Simulation summary

- ZrHg intermetallic (P4/mmm): DFT-r2SCAN (remark: the magnetic order is undecided) max. atomic moment 0.50 Bohr magnetons, absolute DOS spin polarization at EF 16 %
- NaCoAs (P4/nmm): DFT-r2SCAN (remark: the magnetic order is undecided) max. atomic moment 1.16 Bohr magnetons, μ_0M_s 0.00 T, absolute DOS spin polarization at EF 0.0 %, min(E_non-FM) − EFM -1 meV per magnetic atom
- EuPd2Si2 (I4/mmm): DFT-r2SCAN max. atomic moment 6.71 Bohr magnetons, μ_0M_s 0.00 T, absolute DOS spin polarization at EF 0.0 %, min(E_non-FM) − EFM -19 meV per magnetic atom
- Fe3Ni (P4/mmm): DFT-r2SCAN max. atomic moment 2.90 Bohr magnetons, μ_0M_s 2.27 T, absolute DOS spin polarization at EF 57 %, min(E_non-FM) − EFM 69 meV per magnetic atom
- vanadium fluoride V5F17 (C2/m): r2SCAN+U (remark: the magnetic order is undecided) max. atomic moment 1.54 Bohr magnetons, μ_0M_s 0.24 T
- V3AsSe3 (P63/m): DFT-r2SCAN max. atomic moment 1.64 Bohr magnetons, μ_0M_s 0.00 T, absolute DOS spin polarization at EF 0.0 %, min(E_non-FM) − EFM -89 meV per magnetic atom
- YFe2B2 (Fddd): DFT-PBE max. atomic moment 0.12 Bohr magnetons, μ_0M_s 0.04 T, absolute DOS spin polarization at EF 33 %, min(E_non-FM) − EFM 0.0 meV per magnetic atom
- cesium iron tin sulfide CsFeSnS4 (Cm): r2SCAN+rVV10 max. atomic moment 3.45 Bohr magnetons, μ_0M_s 0.00 T, min(E_non-FM) − EFM -312 meV per magnetic atom
- Co3P (tricobalt phosphide) (I-4): DFT-PBE max. atomic moment 1.41 Bohr magnetons, μ_0M_s 0.78 T, absolute DOS spin polarization at EF 55 %, min(E_non-FM) − EFM 25 meV per magnetic atom
- Mn3Rh intermetallic (C2221): DFT-r2SCAN max. atomic moment 3.71 Bohr magnetons, μ_0M_s 0.00 T, absolute DOS spin polarization at EF 0.0 %, min(E_non-FM) − EFM -275 meV per magnetic atom; vs experimental value: Mn3Rh (cubic, Pm-3m): ordered moment = 3.5 μB (for Mn, 4.2 K)
- layered double perovskite Cs4MnSb2Cl12: r2SCAN+U+rVV10 max. atomic moment 4.44 Bohr magnetons, μ_0M_s 0.00 T, min(E_non-FM) − EFM -1 meV per magnetic atom
- silver molybdenum fluoride AgMoF8 (P42/m): r2SCAN+U max. atomic moment 0.56 Bohr magnetons, μ_0M_s 0.00 T, min(E_non-FM) − EFM -1 meV per magnetic atom